Simulation summary

According to harmonic transition-state theory on optB88-vdW//rev-vdW-DF2, the reaction CH2CHCH2* → CH2CHCH* + H* on Si-terminated MnP-type RhSi(011) (axes b < a < c) precovered with 10.1 Si per nm² (slab area 1.58 × 10⁻¹⁴ cm² per cell) (remark: the same calculation in rev-vdW-DF2 missed its lab check on clean surfaces' barriers; the surface itself rearranges; an adsorbed state may be short-lived; the search may have missed a lower arrangement of the layer) has a log10 of the forward rate constant in s⁻¹ (200 °C) of -3.9, a log10 of the forward rate constant in s⁻¹ (300 °C) of -0.8 and a log10 of the forward rate constant in s⁻¹ (400 °C) of 1.3.
According to rev-vdW-DF2, atomic S on the Mo(100) surface (1.3 S atoms/nm², most stable site) has a height of S above the clean surface's top atoms of 1.33 Å, a distance from S to the nearest Mo of 2.50 Å and a Bader charge of S of -0.92 e.
According to DFT-HSE06, a Nb dopant on a Zr site in monoclinic ZrO2 (charge 0, spin 1/2, about C1 symmetry, nucleus: Zr with 7 O at 2.04 to 2.28 Å, 3.32 Å from the atom with the most spin) (remark: hardly checked against measurements for such a metal; the isotropic part lacks core polarization) has an axial ⁹¹Zr hyperfine coupling b (A∥ = a + 2b) of -0.41 MHz.
According to DFT-r2SCAN, a Ga atom (neighbours O at 1.85, 1.86 and 1.91 Å; H at 1.55 Å; nearest metal Zn at 2.96 Å; 1.55 Å from the defect) at an O vacancy holding two H (charge 0; as one H on metal and a hydroxyl; the missing O was bonded to 2 In and 1 Ga; nearest metals Ga at 1.9 Å, In at 2.3 Å, In at 2.5 Å, Zn at 3.2 Å and Zn at 3.8 Å) in non-crystalline In–Ga–Zn oxide with [In]:[Ga]:[Zn] = 5:1:6 (remark: such values missed their lab check; a learned potential made the glass; it may ionize in a larger cell) has a quadrupole coupling C_Q of ⁷¹Ga of -26.0 MHz and a field-gradient asymmetry η of 0.35.
According to DD-PBE0 on HSE06 geometries, the C–Mg complex (C_B–Mg_B) in c-BN (charge +1, spin 1/2, about Cs symmetry, nucleus: C with 4 N at 1.44 to 1.52 Å, part of the defect, 4.3 Å from the atom with the most spin) has an isotropic ¹³C hyperfine coupling a of -0.36 MHz, an axial ¹³C hyperfine coupling b (A∥ = a + 2b) of 0.30 MHz and a net spin on the atom (in its Voronoi cell) of 0.001 electrons.
At the DD-RSH-CAM level, Li on Mg's site in MgZn7Se8 (F-43m) (an ordered alloy) shows a distance from the Li atom to its nearest neighbour, Se (charge +1) of 2.33 Å and a displacement of the Li atom from the lattice site (charge +1) of 0.50 Å.
According to PBEsol on HSE06 geometries, the C–Ti complex (C_Si–Ti_Si) in beta-Si3N4 (charge -1, spin 1/2, about Cs symmetry, nucleus: Si with 4 N at 1.73 to 1.74 Å, 4.74 Å from the atom with the most spin) has a net spin on the atom (in its Voronoi cell) of 0.003 electrons.
According to optB88-vdW//rev-vdW-DF2, the SiH3SiH2SiH2 adsorbate on a CoSi(100) slab with Co/Si termination and 1.9 preadsorbed C5H5 per nm² (slab area 1.56 × 10⁻¹⁴ cm² per cell) (remark: the same calculation in rev-vdW-DF2 missed its lab check on clean surfaces; an adsorbate has partly split) has a formation energy (against SiH4(g) and H2(g)) of -2.69 eV.
At the r²SCAN on HSE06 geometries level, the Sr–Y complex (Sr_Hf–Y_Hf) in HfO2 (Pca21) (charge 0, spin 1/2, about C1 symmetry, nucleus: O with 2 Hf at 2.10 to 2.12 Å, 1 O at 2.33 Å and 1 Sr at 2.47 Å, with the most spin) (remark: a lower, rearranged state exists; the electron may be partly the host's own) shows a quadrupole coupling eQVzz/h of ¹⁷O of -10.5 MHz and a net spin on the atom (in its Voronoi cell) of 0.629 electrons.
At the DFT-HSE06 level, the Al–N complex (Al_Si–N_O) in ZrSiO4 (I41/amd) (charge +3, spin 1/2, about C1 symmetry, nucleus: O with 1 Si at 1.63 Å and 2 Zr at 2.16 to 2.23 Å, 3.17 Å from the atom with the most spin) shows a principal ¹⁷O hyperfine value (smallest in size) of -0.27 MHz, a principal ¹⁷O hyperfine value (middle in size) of -0.33 MHz, a principal ¹⁷O hyperfine value (largest in size) of -3.19 MHz and a core-polarization part of the isotropic ¹⁷O hyperfine coupling of 0.61 MHz.
According to HSE06-D3(BJ)//r²SCAN+rVV10, the etch step (*O)3Si(OH) + HF(g) + NH3(g) → (*O)3SiF + H2O(g) + NH3(g) (HF replacing OH, with NH3 as the proton's relay) on amorphous SiO2 with 1.4 free OH per nm² (at the Si that starts bonded to O at 1.62, O at 1.64, O at 1.64 and O at 1.66 Å, whose 1.62 Å bond breaks, 1.45 nm² cell) (remark: r2SCAN+rVV10 missed its lab check on barriers; a higher saddle may lie on the way; a lower path may exist; one patch of a glass that a learned potential made; one site of one small amorphous model; other bonds change too; the barrier may be largely the molecule's release from another site; the saddle covers only part of the step; the surface is metastable, as it has a lower form) has an activation barrier (from the adsorbed state) of 1.40 eV, a transition-state energy (relative to the separated reactants) of -0.65 eV and an overall barrier (largest rise from any state to a later one, desorption included) of 2.26 eV.
According to r²SCAN+rVV10, clean anatase TiO2(001) with 1.6 O/nm² exchanged for S (periodic surface cell, 1.28 nm² in area) (remark: from a provisional projection; the starting surface has a lower form) has a mean ICOHP of the intact back bonds to O before the modification (surface Ti bonded to 1 S of the added atoms) of -4.46 eV and a mean ICOHP of the intact back bonds to O after the modification (surface Ti bonded to 1 S of the added atoms) of -4.60 eV.
According to DFT-HSE06, an Ag dopant on a Zr site in ordered Hf0.5Zr0.5O2 (Cmmm) has a distance from the Ag atom to its nearest neighbour, O (charge -3) of 2.26 Å and a displacement of the Ag atom from the lattice site (charge -3) of 0.01 Å.
At the RPBE ΔSCF on r²SCAN+rVV10 geometries level, a C atom (in C2H6Ga; bonded to 3 H and Ga; one of 2 alike) of the adsorbed product of the step GaMe3 → GaMe2* + Me* on clean Pt(111) surface (0.94 nm⁻² coverage) (remark: not checked against measurements; the program warned about the relaxation's electronic state; the product may have lower forms) shows a core-level C 1s binding-energy shift (relative to C bonded to 3 H and Ga in gaseous GaMe3, after adding the adsorbate-free surface's work function) of -1.38 eV.
At the r²SCAN+rVV10 level, perovskite BaTiO3 with 1 In substituting for Ti and 1 H interstitial per 8 formula units (lowest-energy configuration found, zero stress, space group P1, pseudocubic axes with a ≤ b ≤ c) (remark: this method missed its lab check; the cell is polar, so this may be a frozen ferroelectric's response) shows a soft-mode frequency along a of 136 cm-1, a soft-mode frequency along b of 214 cm-1, a soft-mode frequency along c of 166 cm-1, a soft-mode share of the ionic permittivity along a of 0.23, a soft-mode share of the ionic permittivity along b of 0.10 and a soft-mode share of the ionic permittivity along c of 0.22.
According to DFT-r2SCAN, an O atom (bonded to 1 In and 2 Ga at 1.84 to 2.12 Å) in a-InGaO (In:Ga = 3:1) (no defects, quench #6) (remark: such values missed their lab check; a learned potential made the glass) has a quadrupole coupling C_Q of ¹⁷O of 4.51 MHz and a field-gradient asymmetry η of 0.59.
At the HISS level, a normal Ga-O bond in the near-interface region of SiO2 on the polar faces of GaN (0.0 Å into the GaN from interface 1, the Ga face, (0001), of GaN against SiO2, total charge 0, reaction: Ga-O + H2O → Ga-OH + H-O) (remark: one path at one site in one model; not checked against measurements) shows an energy of the initial state relative to the neutral site alone and H2O in the gas of -1.42 eV and an energy of the transition state relative to the neutral site alone and H2O in the gas of -1.25 eV.
At the r²SCAN ΔSCF on r²SCAN+rVV10 geometries level, a Cl atom (in ClMoO2; bonded to Mo; accepting 2 H bonds from N) of the adsorbed product of the step N-H* + MoO2Cl2 → N-MoO2Cl* + HCl on θ-TaN(0001), with a full layer of NH in the places of the next N (coverage 1.12 per nm²) (remark: its lab check passed, but had no case like this; an idealized termination; the program warned about the relaxation's electronic state; the slab is probably too thin, so it may be 0.4 eV off; the product may have lower forms) shows a core-level Cl 2p3/2 binding energy (from the Fermi level, calibrated to one measured line) of 199.06 eV.
At the DFT-HSE06 level, an Y dopant on a La site in hexagonal La2O3 (charge state +1, total spin 1/2, approximate point group C1) shows a net spin on all the La atoms of -0.01 electrons, a net spin on all the O atoms of 1.02 electrons and a net spin on all the Y atoms of 0.00 electrons.
According to PBEsol on r²SCAN geometries, an extra Ni atom in amorphous Y2Si2O7 (charge +2, Fermi level at mid-gap, mean over cells' lowest sites) (remark: not checked against measurements; a learned potential made the glass) has a solution energy (against bulk Ni) of 2.43 eV and a solution energy (against a free Ni atom) of -3.03 eV.
According to RPBE//rev-vdW-DF2, Al(CH3CH(CH2)CH3)3 adsorbed on Al/Cu-terminated η2-CuAl(001) (axes b < c < a) (remark: the same calculation in rev-vdW-DF2 missed its lab check; a pose with a barely broken bond is lower; some starts fell apart, so it may be short-lived) has an adsorption energy (negative if bound) of 0.16 eV and a formation energy (against Al(s), CH4(g) and H2(g)) of 9.81 eV.
At the r²SCAN+rVV10 level, GaN(10-10) with one OH on each top Ga and one H on each top N, after adsorption of 4.1 HF per nm² (periodic surface cell, 0.99 nm² in area) (remark: a rebuilt layer, which a real surface needn't reach) shows a mean Bader charge before the modification (lifted surface N bonded to 1 H of the added atoms) of -1.51 e, a mean Bader charge after the modification (lifted surface N bonded to 1 H of the added atoms) of -1.26 e, a mean length of the intact back bonds to Ga before the modification (lifted surface N bonded to 1 H of the added atoms) of 1.951 Å and a mean length of the intact back bonds to Ga after the modification (lifted surface N bonded to 1 H of the added atoms) of 1.954 Å.
At the DFT-r2SCAN level, an O atom (bonded to 3 In and 1 Zn; 3.86 Å from the defect) at interstitial H (charge -1; as H on metal; nearest metals Zn at 1.6 Å, Ga at 2.9 Å, In at 3.0 Å, Zn at 3.0 Å and In at 3.5 Å) in amorphous In-Ga-Zn oxide (In:Ga:Zn = 2:1:2) (remark: not checked against measurements; a learned potential made the glass; usually not the lowest form at this charge; without the cell's charged background, about 0.2 eV higher per unit of positive charge; with the core hole its sign may differ) shows an initial-state O 1s binding-energy shift (relative to its element's mean in the defect-free film) of 0.17 eV and an initial-state O 1s binding-energy shift (relative to the same atom without the defect) of -0.26 eV.
According to LAK on r²SCAN geometries, an O atom (bonded to 2 In and 1 Ga; 3.36 Å from the defect) at an O vacancy with one H 4.1 Å away (charge -1; as H on metal; the missing O was bonded to 1 In and 2 Ga; the metals nearest to the vacant site are In at 1.6 Å, In at 1.6 Å, In at 2.9 Å, In at 3.2 Å and Ga at 3.5 Å) in a-InGaO (In:Ga = 2:1) (remark: such values missed their lab check; a learned potential made the glass; metals trap two of the electrons, and in HSE06 such forms are almost never as stable as charge +1) has a quadrupole coupling C_Q of ¹⁷O of 5.02 MHz.
According to DFT-r2SCAN, an O atom (bonded to 4 In; 3.10 Å from the defect) at an O vacancy holding one H (charge -1; as H on metal; the missing O was bonded to 3 In; nearest metals In at 2.0 Å, In at 2.1 Å, In at 2.3 Å, In at 3.1 Å and In at 3.3 Å) in amorphous In-Ga-Zn oxide (In:Ga:Zn = 4:1:1) (remark: not checked against measurements; a learned potential made the glass; metals trap two of the electrons, and in HSE06 such forms are almost never as stable as charge +1; includes a lasting rearrangement of the glass; without the cell's charged background, about 0.2 eV higher per unit of positive charge; with the core hole its sign may differ) has an initial-state O 1s binding-energy shift (relative to its element's mean in the defect-free film) of 0.16 eV and an initial-state O 1s binding-energy shift (relative to the same atom without the defect) of 0.00 eV.
At the HSE06 on r²SCAN geometries level, an In atom (bonded to 5 O; 3.38 Å from the defect) at interstitial H (charge -1; as a hydroxyl; nearest metals In at 2.6 Å, In at 2.6 Å, In at 2.8 Å, In at 2.9 Å and Zn at 2.9 Å) in non-crystalline In–Ga–Zn oxide with [In]:[Ga]:[Zn] = 10:1:1 (remark: such values missed their lab check, which had only other elements; a learned potential made the glass; metals trap two of the electrons, and in HSE06 such forms are almost never as stable as charge +1; includes a lasting rearrangement of the glass) shows a quadrupole coupling C_Q of ¹¹⁵In of -144 MHz.
According to r²SCAN+rVV10, initially unpassivated silver (100) surface with fluorine adsorbed to an areal density of 0.8 atoms/nm² (periodic surface cell, 1.33 nm² in area) has a number of broken back bonds in the cell of 0.
According to DFT-r2SCAN, Ru diffusion along the Rh(111)/Al-terminated α-Al2O3(0001) coincidence interface (3:1 heterointerface supercell, azimuthal angle 30°, misfit strain of -2.2% and -2.2% accommodated in Al2O3) (remark: this method missed its lab check; an idealized interface; not relaxed in its magnetic state; the cell's two interfaces act on each other across the thin layer) has a migration barrier of the pair of substitutional Ru and a vacancy on Rh sites (along [-101]) of 2.10 eV and a migration barrier of the pair of substitutional Ru and a vacancy on Rh sites (along [1-21]) of 2.10 eV.
At the RPBE level, a single Nb adatom on W(110), with half a layer of O in threefold hollows (2×1) (including any reaction with the surface) (remark: the same calculation in r2SCAN+rVV10 missed its lab check; it reacts with the surface, and a lower structure may well be missing) shows a binding energy against the free atom (positive if bound) of 5.51 eV.
According to rev-vdW-DF2, scission of surface-bound SiI2CH3 into surface-bound CH3 and SiI2 on the Si/Ti termination of Ti5Si3(0001) (remark: this method missed its lab check; the program warned about an electronic state) has an activation barrier from the adsorbed reactant of 1.55 eV.
At the HSE06-D3(BJ)//r²SCAN+rVV10 level, the etch reaction MnCl2(s) + CF3COOH(g) → MnCl(CF3COO)(g) + HCl(g) of bulk MnCl2 crystal (R-3m) (remark: only r2SCAN+rVV10 has a lab check's verdict) shows an overall reaction energy per atom removed of 2.64 eV.
At the DFT-r2SCAN level, an O vacancy with added Cl near the interface of amorphous La2O3 on amorphous SiO2 (1.8 Å into the amorphous La2O3 from interface 1) (remark: one site in one model; the defect moves or rebonds away from this site; a lower structure may be missing; includes a wider rearrangement of the stack; not checked against measurements) shows a passivation reaction energy (negative if exothermic) exchanging atoms with Cl2 molecules (Fermi level at mid-gap of amorphous La2O3) of -2.57 eV and a passivation reaction energy (negative if exothermic) from HCl, releasing 1/2 H2 (Fermi level at mid-gap of amorphous La2O3) of -1.60 eV.